Within r2SCAN, a Ga atom (with a share of the trapped electrons; neighbours O at 1.90, 1.92 and 1.93 Å; nearest metal Zn at 2.49 Å; 1.69 Å from the defect) at an O vacancy (charge 0; the missing O was bonded to 2 Ga and 1 Zn; nearest metals Zn at 1.6 Å, Ga at 1.7 Å, Ga at 2.3 Å, Ga at 2.8 Å and Zn at 3.7 Å) in amorphous 1:2:1 indium-gallium-zinc oxide (remark: such values missed their lab check; a learned potential made the glass) is found to have a quadrupole coupling C_Q of ⁷¹Ga of -23.2 MHz and a field-gradient asymmetry η of 0.52.
Within LAK on r2SCAN geometries, a Ga atom (bonded to 4 O; 2.03 Å from the defect) at an O vacancy (charge +2; the missing O was bonded to 3 Ga; nearest metals Ga at 2.0 Å, Ga at 2.2 Å, Ga at 2.2 Å, Ga at 3.1 Å and Ga at 3.6 Å) in a-Ga-Zn-O (cation ratio Ga:Zn = 5:1) (remark: such values missed their lab check; a learned potential made the glass) is found to have a quadrupole coupling C_Q of ⁷¹Ga of 22.0 MHz.
Within HSE06 on r2SCAN geometries, a Ga atom (bonded to 4 O; 3.30 Å from the defect) at interstitial H (charge +1; as a hydroxyl; nearest metals Ga at 2.4 Å, Zn at 2.5 Å, Ga at 3.1 Å, Ga at 3.2 Å and Ga at 3.3 Å) in amorphous In-Ga-Zn oxide (In:Ga:Zn = 1:4:1) (remark: such values missed their lab check; a learned potential made the glass; includes a lasting rearrangement of the glass) is found to have a quadrupole coupling C_Q of ⁷¹Ga of 21.1 MHz.
A Ga atom (bonded to 4 O; 2.64 Å from the defect) at interstitial H (charge -1; as a hydroxyl; nearest metals Ga at 2.5 Å, Ga at 2.5 Å, Ga at 2.6 Å, Ga at 2.6 Å and Ga at 3.0 Å) in amorphous In-Ga oxide (In:Ga = 1:5) was studied in HSE06 on r2SCAN geometries (remark: such values missed their lab check; a learned potential made the glass; metals trap two of the electrons, and in HSE06 such forms are almost never as stable as charge +1), where its quadrupole coupling C_Q of ⁷¹Ga equals -14.2 MHz.
Within r2SCAN, a Ga atom (bonded to 4 O; 3.86 Å from the defect) (the lower in coupling of 2 such) at an O vacancy with one H 3.0 Å away (charge -1; as H on metal; the missing O was bonded to 1 In and 2 Zn; the metals nearest to the vacant site are In at 1.5 Å, Zn at 1.7 Å, Zn at 2.6 Å, Ga at 3.1 Å and Zn at 3.1 Å) in amorphous 1:1:4 indium-gallium-zinc oxide (remark: such values missed their lab check; a learned potential made the glass; metals trap two of the electrons, and in HSE06 such forms are almost never as stable as charge +1) is found to have a quadrupole coupling C_Q of ⁷¹Ga of -23.3 MHz and a field-gradient asymmetry η of 0.47.
Within LAK on r2SCAN geometries, a Ga atom (bonded to 4 O; 3.59 Å from the defect) at an O vacancy (charge 0; the missing O was bonded to 2 Ga and 1 Zn; nearest metals Ga at 1.7 Å, Zn at 1.9 Å, Ga at 2.9 Å, Ga at 3.0 Å and Ga at 3.6 Å) in a-Ga-Zn-O (cation ratio Ga:Zn = 1:1) (remark: such values missed their lab check; a learned potential made the glass; includes a lasting rearrangement of the glass) is found to have a quadrupole coupling C_Q of ⁷¹Ga of -18.9 MHz.
Within LAK on r2SCAN geometries, a Ga atom (bonded to 5 O; 3.56 Å from the defect) at an O vacancy (charge +2; the missing O was bonded to 1 In, 2 Ga and 1 Zn; nearest metals Zn at 2.2 Å, Ga at 2.3 Å, Ga at 2.3 Å, In at 2.5 Å and Ga at 3.3 Å) in amorphous 2:3:1 indium-gallium-zinc oxide (remark: such values missed their lab check; a learned potential made the glass; includes a lasting rearrangement of the glass) is found to have a quadrupole coupling C_Q of ⁷¹Ga of -8.0 MHz.
A Ga atom (neighbours O at 1.86, 1.96, 1.97 and 2.31 Å; H at 1.55 Å; nearest metal Zn at 2.84 Å; 1.55 Å from the defect) at an O vacancy holding two H (charge 0; as two H on metals; the missing O was bonded to 1 In and 2 Ga; nearest metals Ga at 2.0 Å, Ga at 2.2 Å, In at 2.7 Å, In at 3.4 Å and In at 3.6 Å) in amorphous In-Ga-Zn oxide (In:Ga:Zn = 3:1:1) was studied in HSE06 on r2SCAN geometries (remark: such values missed their lab check; a learned potential made the glass), where its quadrupole coupling C_Q of ⁷¹Ga equals -36.0 MHz and its field-gradient asymmetry η equals 0.35.
A Ga atom (bonded to 4 O; 1.76 Å from the defect) at an O vacancy (charge +2; the missing O was bonded to 3 Ga; nearest metals Ga at 1.7 Å, Ga at 2.0 Å, Ga at 2.8 Å, Ga at 3.3 Å and Ga at 3.3 Å) in a-Ga2O3 was studied in HSE06 on r2SCAN geometries (remark: such values missed their lab check; a learned potential made the glass; includes a lasting rearrangement of the glass; the sign means little, as η is near 1), where its quadrupole coupling C_Q of ⁷¹Ga equals 15.6 MHz.
Within LAK on r2SCAN geometries, a Ga atom (bonded to 4 O; 2.92 Å from the defect) at an O vacancy holding one H (charge -1; as H on metal; the missing O was bonded to 1 In, 1 Ga and 2 Zn; nearest metals Zn at 1.6 Å, Zn at 1.8 Å, Ga at 2.2 Å, In at 2.3 Å and Zn at 2.6 Å) in amorphous In-Ga-Zn oxide (In:Ga:Zn = 1:3:6) (remark: such values missed their lab check; a learned potential made the glass; it may ionize in a larger cell; metals trap two of the electrons, and in HSE06 such forms are almost never as stable as charge +1; the sign means little, as η is near 1) is found to have a quadrupole coupling C_Q of ⁷¹Ga of -13.6 MHz.
Within HSE06 on r2SCAN geometries, a Ga atom (bonded to 5 O; 3.27 Å from the defect) at an O vacancy holding two H (charge +2; as one H on metal and a hydroxyl; the missing O was bonded to 2 In and 1 Zn; nearest metals In at 1.8 Å, Zn at 2.5 Å, Zn at 2.7 Å, In at 2.8 Å and Zn at 3.2 Å) in amorphous 2:1:2 indium-gallium-zinc oxide (remark: such values missed their lab check; a learned potential made the glass; the structure isn't a minimum in HSE06; includes a lasting rearrangement of the glass; the sign means little, as η is near 1) is found to have a quadrupole coupling C_Q of ⁷¹Ga of 20.9 MHz.
Within LAK on r2SCAN geometries, a Ga atom (with a share of the trapped electrons; neighbours O at 1.86, 1.88 and 1.89 Å; nearest metal In at 2.74 Å; 1.31 Å from the defect) at an O vacancy with one H 3.6 Å away (charge -1; as H on metal; the missing O was bonded to 3 In and 1 Ga; the metals nearest to the vacant site are Ga at 1.3 Å, In at 1.7 Å, In at 2.6 Å, In at 2.6 Å and In at 3.7 Å) in a-In-Ga-O (cation ratio In:Ga = 3:1) (remark: such values missed their lab check; a learned potential made the glass; metals trap two of the electrons, and in HSE06 such forms are almost never as stable as charge +1) is found to have a quadrupole coupling C_Q of ⁷¹Ga of 36.2 MHz and a field-gradient asymmetry η of 0.27.